ordered AgAl₀.₇₅Ga₀.₂₅Te₂ in Cm by PBEsol → density of states within about 0.4 eV of the Fermi level 0.102 states/eV per atom, energy of mixing from AgAlTe2 and AgGaTe2 in the Pmn21 structure -0.171 meV/atom
Sr2InNbO6 in P21/c by SOGGA → theoretical widest gap near the Fermi level 3.681 eV, theoretical gap between filled and empty levels 3.681 eV